First-principles data

| Formula | Space group | Case | Method | Remark | Core-level Zr 3d binding-energy shift (relative to the perfect crystal) [eV] |
|---|---|---|---|---|---|
| m-zirconium(IV) oxide | - | point defect Be$_\text{Zr}$, charge -2, atom: Zr with 7 O at 2.03 to 2.32 Å and 1 Be at 2.63 Å, 2.6 Å from the defect | PBEsol ΔSCF on r2SCAN geometries | such values missed their lab check, which had only other elements | -0.31 |
| ordered Hf$_{0.5}$Zr$_{0.5}$O$_2$ | Pc | point defect O$_\text{i}$, polar orthorhombic phase, Hf and Zr in alternate (001) planes, charge -2, atom: Zr with 8 O at 2.04 to 2.62 Å, 2.1 Å from the defect | HSE06 ΔSCF on r2SCAN geometries | such values missed their lab check, which had only other elements | -0.33 |